When Sr$_2$HgPAs in Cmc2$_1$ is calculated with PBEsol, the shear modulus (Hill average) is 27.89 GPa, the Young's modulus (Hill average) is 69.87 GPa, the Poisson's ratio (Hill average) is 0.253, the longitudinal speed of sound in a polycrystal is 3.776 km/s and the transverse speed of sound in a polycrystal is 2.172 km/s.

As measured, CO (P213) has a C11 of 2.41 GPa (α, 61 K, ultrasonic) and a C12 of 1.44 GPa (α, 61 K, ultrasonic). We ran PET-MAD-S 1.6+D3(BJ) (machine-learned potential) on α-CO in P2$_1$3 and found that its shear modulus (Hill average) is 1.84 GPa, its Young's modulus (Hill average) is 4.66 GPa, its elastic constant C11 is 4.71 GPa, its elastic constant C12 is 2.58 GPa, its elastic constant C44 is 2.66 GPa and its Poisson's ratio (Hill average) is 0.264.

We ran SevenNet-l3i5 (machine-learned potential) on CrPt12 in Im-3 (remark: not the ground state) and found that its shear modulus (Hill average) is 70.41 GPa, its Young's modulus (Hill average) is 188.0 GPa, its elastic constant C11 is 291.2 GPa, its elastic constant C12 is 139.0 GPa, its elastic constant C44 is 66.86 GPa and its Poisson's ratio (Hill average) is 0.335.

When RuPtP in F-43m is calculated with PET-OMAD-S (machine-learned potential), the shear modulus (Hill average) is 77.24 GPa, the Young's modulus (Hill average) is 209.7 GPa, the elastic constant C11 is 475.4 GPa, the elastic constant C12 is 130.0 GPa, the elastic constant C44 is 41.98 GPa and the Poisson's ratio (Hill average) is 0.357.